DFT results

When the nearest metal to an H on metal at an O vacancy holding one H (charge -1; with two electrons trapped on metals) in non-crystalline In–Ga–Zn oxide with [In]:[Ga]:[Zn] = 5:1:6 is calculated with r2SCAN ΔSCF (remark: not checked against measurements; a learned potential made the glass; most sites may ionize in a larger cell; some sites aren't minima in HSE06; some sites include a lasting rearrangement of the glass; most sites are probably less stable than at charge +1), the site-to-site variation (1σ) in the Zn 2p core-level shift across the 13 sites where the atom in question is Zn is 0.19 eV.
We ran LAK ΔSCF on r2SCAN geometries on a metal with a share of the trapped electrons at an O vacancy holding one H (charge -1; with two electrons trapped on metals) in amorphous In-Ga-Zn oxide (In:Ga:Zn = 1:2:1) (remark: not checked against measurements; a learned potential made the glass; some sites may ionize in a larger cell; most sites are probably less stable than at charge +1) and found that its site-to-site variation (1σ) in the Zn 2p core-level shift across the 7 sites where the atom in question is Zn is 0.23 eV.
We ran LAK ΔSCF on r2SCAN geometries on the nearest metal to an H on metal at interstitial H (charge -1) in amorphous In-Ga-Zn oxide (In:Ga:Zn = 2:3:1) (remark: not checked against measurements; a learned potential made the glass; some sites include a lasting rearrangement of the glass; most sites probably have a lower form) and found that its site-to-site variation (1σ) in the Zn 2p core-level shift across the 6 sites where the atom in question is Zn is 0.40 eV.
We ran HSE06 ΔSCF on r2SCAN geometries on the metal atom (of those within 4 Å) whose 1s level changes most at an O vacancy (charge +2) in amorphous In-Zn oxide (In:Zn = 5:1) (remark: not checked against measurements; a learned potential made the glass; some sites include a lasting rearrangement of the glass) and found that its site-to-site variation (1σ) in the Zn 2p core-level shift across the 6 sites where the atom in question is Zn is 0.20 eV.
We ran HSE06 ΔSCF on r2SCAN geometries on the metal atom (of those within 4 Å) whose 1s level changes most at interstitial H (charge +1) in non-crystalline InGaZnO4 (remark: not checked against measurements; a learned potential made the glass; some sites aren't minima in HSE06; some sites include a lasting rearrangement of the glass) and found that its site-to-site variation (1σ) in the Zn 2p core-level shift across the 27 sites where the atom in question is Zn is 0.33 eV.
When the metal atom (of those within 4 Å) whose 1s level changes most at an O vacancy (charge +2) in amorphous In-Ga-Zn oxide (In:Ga:Zn = 3:1:2) is calculated with LAK ΔSCF on r2SCAN geometries (remark: not checked against measurements; a learned potential made the glass; some sites include a lasting rearrangement of the glass), the site-to-site variation (1σ) in the Zn 2p core-level shift across the 12 sites where the atom in question is Zn is 0.26 eV.
We ran r2SCAN ΔSCF on the nearest metal to an H on metal at interstitial H (charge -1) in a-In-Zn-O (cation ratio In:Zn = 1:2) (remark: not checked against measurements; a learned potential made the glass; some sites may ionize in a larger cell; some sites aren't minima in HSE06; some sites include a lasting rearrangement of the glass; most sites probably have a lower form) and found that its site-to-site variation (1σ) in the Zn 2p core-level shift across the 24 sites where the atom in question is Zn is 0.22 eV.
When the nearest metal to an H on metal at interstitial H (charge -1) in a-In-Zn-O (cation ratio In:Zn = 1:1) is calculated with r2SCAN ΔSCF (remark: not checked against measurements; a learned potential made the glass; some sites may ionize in a larger cell; some sites include a lasting rearrangement of the glass; most sites probably have a lower form), the site-to-site variation (1σ) in the Zn 2p core-level shift across the 18 sites where the atom in question is Zn is 0.26 eV.